Calculated properties

Calculations on a Ga atom (bonded to 5 O; 2.85 Å from the defect) at interstitial H (charge -1; as H on metal; nearest metals Ga at 1.6 Å, Zn at 1.8 Å, Ga at 2.8 Å, Ga at 2.9 Å and In at 3.1 Å) in amorphous In-Ga-Zn oxide (In:Ga:Zn = 1:4:1) with r²SCAN (remark: not checked against measurements; a learned potential made the glass; usually not the lowest form at this charge; includes a lasting rearrangement of the glass; without the cell's charged background, about 0.2 eV higher per unit of positive charge; with the core hole its sign may differ) yield an initial-state gallium 1s core-electron binding energy minus its mean value in the film without defects of -0.23 eV and a ΔEB(Ga 1s, initial state) with respect to the same site in the defect-free cell of 0.08 eV.
With HSE06 + one-dimensional multiphonon theory, we obtain for a substitutional N impurity at the O site (NO) in HZO [Pc, #7] (at an O site coordinated by 2 Hf and 2 Zr (mean distance 2.19 Å), magnetic moment 0 μB in charge state +5 and 1 μB in charge state +4, metastable configuration in charge state +5) (remark: it has rearranged away from the named sites; one charge is never the lowest (negative U); an unsure charge correction; a lower structure may be missing; the host also self-traps holes; the repulsion is overstated; such values missed their lab check badly, and real capture can be far faster) a hole-capture cross section of the +4 charge state at 300 K, direct multiphonon process of 2.7e-23 cm², a hole-capture cross section of the +4 charge state at 450 K, direct multiphonon process of 1.1e-21 cm², a direct multiphonon rate coefficient for hole capture at T = 300 K into the defect with initial charge q = +4 of 2e-16 cm³/s and an activation energy of the hole capture cross section near 300 K for charge state +4 of 0.26 eV.
Calculations on an ordered monolayer of the phosphonic acid C6H6F9O3P (R-PO(OH)2 → RPO3H* + H*, R = 1H,1H,2H,2H-perfluorohexyl, H* on a surface anion) on uncovered (10-10) surface of hexagonal wurtzite-type ZnO (surface density 2.39 molecules per nm², 2 in each cell) with optB88-vdW on rev-vdW-DF2 geometries (remark: this kind of calculation missed its lab check; such changes were mostly too negative) yield a Φ_coated − Φ_uncoated (step in E_vac at zero band bending) of 0.90 eV.
With PBEsol on r2SCAN geometries, we obtain for sodium impurity atoms dissolved in N3Nb4 [I4/mmm, #139] (chemical-potential range limited by precipitation of the pure elements or by vacancies forming spontaneously, without other compounds as competing phases) (remark: not checked against measurements) an equilibrium Ea for interstitial diffusion from the ground-state site, Nb-rich of 8.46 eV and an equilibrium Ea for interstitial diffusion from the ground-state site, N-rich of 10.49 eV.
With RPBE//r2SCAN+rVV10, we obtain for the reaction Zn* + THF(g) → Zn(THF)* at a top Zn atom (originally bonded to 5 F) on ZnF2 (110) surface (cell area 1.65 nm²) (remark: not checked against measurements) a ligand uptake energy (negative = exothermic) of -0.40 eV.
With PBEsol ΔSCF on r2SCAN+rVV10 geometries, we obtain for a surface Hf atom (bonded to 4 O and 2 F, and to O of the adsorbate; 0.9 Å below the adsorbate-free surface's top heavy atom) beside intact adsorbed hexafluoroacetylacetone (enol) on fluorine-terminated m-HfO2(001) with a bridging F density of 7.6 nm⁻² (surface coverage 0.95 nm⁻²) (remark: its lab check passed, but had no case like this; one of several forms of this termination; the surface is metastable, as it has a lower form; its calibration, in a metal, may not carry over; at best metastable, as a reacted form is lower; less sure for a transition metal in a compound) a Hf 4f7/2 core-level binding energy (CLBE, from the surface's pre-adsorption vacuum level, aligned to one measured peak) of 22.07 eV.
With r2SCAN-D4/SMD//B3LYP-D4, we obtain for aqueous Al-N scission with the HF/H3O⁺ pair as the etchant (AlCl2(H2O)-NHAl(OH)2(H2O) cluster for AlN) (extra explicit H2O: 3, etchant: 1 mol/L, preassociated, pathway: metal binds incoming ligand first) (remark: this method missed its lab check; includes the metal's uptake of water; the metal may hold too few waters; forms with a further bridge, which can be much lower, were left out) a Gibbs energy change ΔG for forming the prereaction complex from the separated reactants at 25 °C of -63.6 kJ/mol, a Gibbs energy of activation Δ‡G for TS1 measured from the isolated reactants (formation of the Al-F bond, 25 °C) of -40.1 kJ/mol, a G_rel of the intermediate after coordination of a new non-water ligand to the metal and before bond cleavage (25 °C, reference: separated reactants) of -81.8 kJ/mol, a ΔG of TS2 vs. separated reactants (Al–N cleavage, 25 °C) of -25.3 kJ/mol and a G_rel of the product complex (25 °C, reference: infinitely separated reactants) of -138.1 kJ/mol.
With a mean-field microkinetic model on optB88-vdW//rev-vdW-DF2 (worse than guessing on published processes), we obtain for thermal ALD of Co on Co(0001) using Co(CH2CHCH2)(CO)3 and HCHO (doses: 10 Pa for 2 s then 100 Pa for 10 s, with 5 s purges) (remark: this model missed its lab check; the model has no sink for the precursor's carbon, so any that stays limits growth; saturation is unsure, as dense layers rebuild the surface; self-limited growth, with solid C favoured) a net Co atom uptake per ALD cycle at 200 °C of 0.51 atoms/nm², a net Co atom uptake per ALD cycle at 300 °C of 0.43 atoms/nm² and a net Co atom uptake per ALD cycle at 400 °C of 1.7 atoms/nm².
With r2SCAN+rVV10, we obtain for the band of the Ge-Si stretch of SiH bonded to two Cl and Ge (one mode per cell) at the reacting site after the step SiH2Cl2(g) → SiHCl2* + H* (at the two atoms of one dimer (bare Ge and bare Ge)) on bare silicon (001) surface with a 2×1 reconstruction (simulation cell of 2.4 nm²) (remark: the product may have lower forms) a bond length averaged over the stretching bonds of 2.357 angstrom, an interatomic force constant along the bond axis, from the Cartesian Hessian of 9.3 eV/Å² and a relative weight of the specified vibration in the band of 67 %.
Calculations on an In atom (neighbours O at 2.08, 2.13, 2.15, 2.18 and 2.21 Å; H at 1.89 Å; nearest metal Zn at 3.13 Å; 1.89 Å from the defect) at an O vacancy with one H 4.1 Å away (charge +1; as H on metal; the missing O was bonded to 4 In; the metals nearest to the vacant site are In at 2.2 Å, In at 2.3 Å, In at 2.5 Å, In at 2.7 Å and Zn at 2.9 Å) in amorphous oxide of In and Zn in the atomic ratio 5:1 with LAK on r2SCAN geometries (remark: such values missed their lab check, which had only other elements; a learned potential made the glass) yield a nuclear quadrupole interaction constant C_Q(¹¹⁵In) of 143 MHz and a quadrupolar asymmetry parameter ηQ of 0.66.
Calculations on an O atom (bonded to 4 In; 3.43 Å from the defect) at interstitial H (charge -1; as a hydroxyl; nearest metals In at 2.6 Å, In at 2.7 Å, In at 2.7 Å, In at 2.8 Å and In at 2.9 Å) in In-Ga-Zn oxide (amorphous, 2:3:1 metal atomic ratio) with HSE06 on r2SCAN geometries (remark: such values missed their lab check; a learned potential made the glass; it may ionize in a larger cell; metals trap two of the electrons, and in HSE06 such forms are almost never as stable as charge +1; includes a lasting rearrangement of the glass) yield a nuclear quadrupole coupling constant C_Q of ¹⁷O of -1.68 MHz.
With r2SCAN+rVV10 with PBEsol's Born charges and ε∞, we obtain for a coherent periodic TiO2/GeO2 multilayer in the anatase structure with (100)-oriented layers (2 and 1 cation planes in turn, stress-free, space group Imma, the ideal anatase cell's axes, single domain at 0 K and fixed strain) (remark: this method missed its lab check) an εr (E ⊥ layers, between ±1 MV/cm) of 30.0, a field-induced out-of-plane polarization at 1 MV/cm of 2.57 μC cm⁻² and an energy storage density (ESD) for a cross-plane field of 1 MV/cm of 1.28 J/cm³.